Calculated properties

HSE06 hybrid DFT gives a sulfur dopant on an oxygen site adjacent to a germanium dopant on a silicon site in quartz (silicon(IV) oxide) (P3<sub>2</sub>21, trigonal) (charge -1, spin 1/2, about C1 symmetry, nucleus: Ge with 3 O at 1.81 to 1.84 Å and 1 S at 2.39 Å, part of the defect and with the most spin) (remark: a lower, rearranged state exists; the sign means little, as η is near 1) a ⁷³Ge quadrupolar coupling constant of 39.2 MHz and a nuclear quadrupole coupling asymmetry η of 0.90. r2SCAN on HSE06 geometries predicts that Cd on Ge's site in rutile GeO2 (P42/mnm) (charge -1, spin 1/2, about D2h symmetry, nucleus: Ge with 6 O at 1.83 to 1.93 Å, 2.92 Å from the atom with the most spin, mean of 2 alike) has a ⁷³Ge quadrupolar coupling constant of -27.6 MHz and a site spin magnetisation (Voronoi-cell integration) of -0.003 electrons. r2SCAN on HSE06 geometries predicts that a silicon dopant on an aluminum site adjacent to a germanium dopant on an aluminum site in alpha-aluminum(III) oxide (charge +1, spin 1/2, about C1 symmetry, nucleus: Ge with 5 O at 1.87 to 2.14 Å, part of the defect and with the most spin) (remark: this charge is never the stable one) has a ⁷³Ge quadrupolar coupling constant of -17.2 MHz and a site spin magnetisation (Voronoi-cell integration) of 0.399 electrons. PBEsol on HSE06 geometries gives a silicon dopant on a zirconium site adjacent to a germanium dopant on a zirconium site in m-zirconium(IV) oxide (charge -1, spin 1/2, about C1 symmetry, nucleus: Ge with 3 O at 1.82 to 1.87 Å, part of the defect and with the most spin) (remark: this charge is never the stable one) a ⁷³Ge quadrupolar coupling constant of 27.2 MHz and a site spin magnetisation (Voronoi-cell integration) of 0.422 electrons. r2SCAN on HSE06 geometries gives a germanium dopant on a gallium site adjacent to an iron dopant on a gallium site in gallium mononitride (charge 0, spin 2, about C1 symmetry, nucleus: Ge with 4 N at 1.83 to 1.89 Å, part of the defect, 3.22 Å from the atom with the most spin) a ⁷³Ge quadrupolar coupling constant of 17.8 MHz and a site spin magnetisation (Voronoi-cell integration) of 0.003 electrons. HSE06 hybrid DFT predicts that a hafnium dopant on an yttrium site adjacent to a germanium dopant on an yttrium site in cubic yttrium sesquioxide (charge -1, spin 1/2, on the Y site with 6 O at a mean 2.28 Å and the Y site with 6 O at a mean 2.28 Å, about C1 symmetry, nucleus: Ge with 2 O at 1.91 to 1.95 Å, part of the defect and with the most spin) has a ⁷³Ge quadrupolar coupling constant of 47.3 MHz, a nuclear quadrupole coupling asymmetry η of 0.83, a site spin magnetisation (Voronoi-cell integration) of 0.544 electrons, an integrated s spin density inside the atomic PAW sphere of 0.025 electrons, a local p-channel spin population (PAW-sphere projection) of 0.258 electrons and a d contribution to the site's PAW-sphere spin magnetisation of 0.002 electrons. PBEsol on HSE06 geometries predicts that a nitrogen dopant on an oxygen site adjacent to a germanium dopant on a lanthanum site in A-lanthanum sesquioxide (charge +3, spin 1/2, on the O site with 4 La at a mean 2.39 Å, about C1 symmetry, nucleus: Ge with 3 O at 1.75 to 1.77 Å and 1 N at 1.91 Å, part of the defect, 1.91 Å from the atom with the most spin) has a ⁷³Ge quadrupolar coupling constant of 28.2 MHz and a site spin magnetisation (Voronoi-cell integration) of 0.003 electrons. HSE06 hybrid DFT gives a magnesium dopant on an aluminum site adjacent to a germanium dopant on an aluminum site in aluminium nitride (charge +1, spin 1/2, about Cs symmetry, nucleus: Ge with 4 N at 1.85 to 1.88 Å, part of the defect, 4.95 Å from the atom with the most spin) a ⁷³Ge quadrupolar coupling constant of 5.67 MHz, a nuclear quadrupole coupling asymmetry η of 0.36, a site spin magnetisation (Voronoi-cell integration) of 0.001 electrons and a local p-channel spin population (PAW-sphere projection) of 0.001 electrons.